## Fe2SiO4F (P-1, triclinic)
r2SCAN+U results
computed least direct gap: 1.35 eV

## Na6MgO4 (P63mc)
DFT-HSE06 results
computed least direct gap: 3.75 eV

## K2Ag2F9 (C2/m, monoclinic)
r2SCAN+rVV10 results
computed least direct gap: 0.55 eV

## Rb2AgBiBr6 (Fm-3m, cubic)
DFT-HSE06 results
computed least direct gap: 3.25 eV
density: 4.40 g/cm³

## rock-salt AgF (Fm-3m)
PBE0 results
computed least direct gap: 3.82 eV
density: 6.77 g/cm³
measured: smallest direct gap = 4.63 eV (single crystal, direct transition at zone centre), density = 7.076 g/cm³ (rock salt (B1))

## NbSeBr (P-1, triclinic)
DFT-HSE06 results
computed least direct gap: 0.78 eV

## NaAcS2 (I41/amd, tetragonal)
DFT-HSE06 results
computed least direct gap: 3.67 eV

## Ba2HfSnO6 (P4/mmm, tetragonal)
DFT-HSE06 results
computed least direct gap: 5.17 eV

## Li4Ni3O3F4 (I4/mmm, tetragonal)
r2SCAN+U results
computed least direct gap: 3.71 eV

## Fr2PdBr2Cl2 (I4/mmm)
r2SCAN+rVV10 results
computed least direct gap: 0.60 eV

## AgNiCl3 (R-3, rhombohedral)
DFT-HSE06 results
computed least direct gap: 3.84 eV

## Cs4Cu3O4 (I-4, tetragonal)
r2SCAN+rVV10 results
computed least direct gap: 0.87 eV

## MgAl2H8 (P2, monoclinic)
DFT-HSE06 results
computed least direct gap: 4.89 eV

## NaFe2O3 (P-1, triclinic)
DFT-r2SCAN results
computed least direct gap: 0.71 eV

## Tl3MoCl5 (Cmme, orthorhombic)
r2SCAN+U+rVV10 results
computed least direct gap: 2.29 eV

## Zn(OH)2·H2O (Pc, monoclinic)
DFT-HSE06 results
computed least direct gap: 4.84 eV